According to CCSD(T)//PBE0-D3(BJ), the gas-phase reaction SiCpH3 → SiH3 + Cp (remark: not checked against measurements) has a bond dissociation enthalpy at 298 K of 297.5 kJ mol⁻¹.
At the r2SCAN-D4//PBE0-D3(BJ) level, the gas-phase reaction PMe2(nPr) → PMe2 + nPr shows a bond dissociation enthalpy at 298 K of 269.1 kJ mol⁻¹.
At the PBE0-D3(BJ) level, the gas-phase reaction SiCl2(PH3) → SiCl2 + PH3 (remark: not checked against measurements) shows a bond dissociation enthalpy at 298 K of 48.2 kJ mol⁻¹ and a ΔS_rxn at 298 K and 1 bar of 134 J/(mol K).
According to ωB97M(2)//PBE0-D3(BJ), the gas-phase reaction TiCp2Br2 → TiCp2Br + Br has a bond dissociation enthalpy at 298 K of 267.3 kJ mol⁻¹.
At the CCSD(T)//PBE0-D3(BJ) level, the gas-phase reaction MoO2F2 → MoO2F + F shows a bond dissociation enthalpy at 298 K of 537.7 kJ mol⁻¹.
According to ωB97M-V//PBE0-D3(BJ), the gas-phase reaction PMe2(NH2) → PMe2 + NH2 (remark: not checked against measurements) has a bond dissociation enthalpy at 298 K of 345.7 kJ mol⁻¹, a reaction Gibbs free energy at 298 K and 1 bar of 298 kJ mol⁻¹, a reaction Gibbs free energy at 500 K and 1 bar of 266 kJ mol⁻¹ and a reaction Gibbs free energy at 700 K and 1 bar of 234 kJ mol⁻¹.
According to r2SCAN-D4//PBE0-D3(BJ), the gas-phase reaction InF2(OH) → InF(OH) + F (remark: not checked against measurements) has a bond dissociation enthalpy at 298 K of 426.3 kJ mol⁻¹.
At the ωB97M(2)//PBE0-D3(BJ) level, the gas-phase reaction Mn(SiH3)(CO)5 → Mn(CO)5 + SiH3 (remark: not checked against measurements) shows a bond dissociation enthalpy at 298 K of 288.6 kJ mol⁻¹.
According to ωB97M(2)//PBE0-D3(BJ), the gas-phase reaction TiPh(OMe)3 → Ti(OMe)3 + Ph (remark: not checked against measurements) has a bond dissociation enthalpy at 298 K of 287.5 kJ mol⁻¹.
At the PBE0-D3(BJ) level, the gas-phase reaction SiCl2(thf) → SiCl2 + THF (thf: tetrahydrofuran) (remark: not checked against measurements) shows a bond dissociation enthalpy at 298 K of 78.9 kJ mol⁻¹ and a ΔS_rxn at 298 K and 1 bar of 167 J/(mol K).
At the r2SCAN-D4//PBE0-D3(BJ) level, the gas-phase reaction MoCl5(C2H4) → MoCl5 + C2H4 (remark: this method missed its lab check) shows a bond dissociation enthalpy at 298 K of 23.9 kJ mol⁻¹.
According to ωB97M(2)//PBE0-D3(BJ), the gas-phase reaction Ir(acac)(C4H6) → Ir(C4H6) + acac (C4H6: butadiene, acac: acetylacetonato) (remark: not checked against measurements) has a bond dissociation enthalpy at 298 K of 521.3 kJ mol⁻¹.